compound; method; remark; result
the reaction CHNH2* → CHNH* + H* on Ru(10-11); harmonic transition-state theory on r²SCAN+rVV10//rev-vdW-DF2; the same calculation in rev-vdW-DF2 missed its lab check on barriers; "log10 of the forward rate constant in s⁻¹ (200 °C) 7.3; log10 of the forward rate constant in s⁻¹ (300 °C) 8.3; log10 of the forward rate constant in s⁻¹ (400 °C) 9.0; log10 of the backward rate constant in s⁻¹ (300 °C, per site at unit coverages) -0.4"
the reaction CH3C(CH3)O* + O* → CH3C(CH2)O* + OH* on Mo(110); harmonic transition-state theory on r²SCAN+rVV10//rev-vdW-DF2; the same calculation in rev-vdW-DF2 missed its lab check on barriers; "log10 of the forward rate constant in s⁻¹ (200 °C, per site at unit coverages) -0.1; log10 of the forward rate constant in s⁻¹ (300 °C, per site at unit coverages) 2.1; log10 of the forward rate constant in s⁻¹ (400 °C, per site at unit coverages) 3.7; log10 of the backward rate constant in s⁻¹ (300 °C, per site at unit coverages) 6.1"
the reaction Rh(CH2CHCH2)* → Rh(CH2CHCH)* + H* on Rh(211); harmonic transition-state theory on optB88-vdW//rev-vdW-DF2; the same calculation in rev-vdW-DF2 missed its lab check on barriers; "log10 of the forward rate constant in s⁻¹ (200 °C) 9.0; log10 of the forward rate constant in s⁻¹ (300 °C) 9.7; log10 of the forward rate constant in s⁻¹ (400 °C) 10.2; log10 of the backward rate constant in s⁻¹ (300 °C, per site at unit coverages) 8.9"
reaction Ir(C2H4)2(Cp)* + H* → Ir(C2H4)2* + CpH* on Ir(111); harmonic transition-state theory on RPBE//rev-vdW-DF2; "the path may rise further; only an estimate, as no saddle converged"; "log10 of the forward rate constant in s⁻¹ (200 °C, per site at unit coverages) -2.3; log10 of the forward rate constant in s⁻¹ (300 °C, per site at unit coverages) 0.4; log10 of the forward rate constant in s⁻¹ (400 °C, per site at unit coverages) 2.3; log10 of the backward rate constant in s⁻¹ (300 °C, per site at unit coverages) -12.1"